1. single substitutional Ti impurity in the surface plane of Nb(110): r2SCAN+rVV10 on rescaled rev-vdW-DF2 geometries (remark: the same calculation in rev-vdW-DF2 missed its lab check on pure metals) substitution energy (Ti taken from solid Ti, Nb returned to solid Nb) -0.06 eV, segregation energy (from the like site 4.6 Å deep, negative if this site is favored) -0.13 eV
2. Ge_Ta defect 1.2 Å beneath the Si-terminated (10-12) surface of TaSi2, Ge relaxes off the site: r2SCAN+rVV10 on rescaled rev-vdW-DF2 geometries (remark: the same calculation in rev-vdW-DF2 missed its lab check on pure metals) substitution energy (Ge taken from solid Ge, Ta returned to solid Ta) 2.31 eV, segregation energy (from the like site 4.2 Å deep, negative if this site is favored) -2.49 eV
3. O-doped Ir(111) (one substitutional dopant, site 2.2 Å below the surface), O relaxes off the site: RPBE on rescaled rev-vdW-DF2 geometries (remark: the same calculation in rev-vdW-DF2 missed its lab check on pure metals) substitution energy (O taken from gaseous H2O minus H2, Ir returned to solid Ir) 3.94 eV, segregation energy (from the like site 4.4 Å deep, negative if this site is favored) -0.49 eV
4. Sn_Si in PtSi(011) (Si termination, depth 1.9 Å), axes b < a < c: rev-vdW-DF2 (remark: this method missed its lab check on pure metals; metastable, as the impurity lies lower away from the site) substitution energy (Sn taken from solid α-Sn, Si returned to solid Si) 0.89 eV, segregation energy (from the like site 5.1 Å deep, negative if this site is favored) -0.01 eV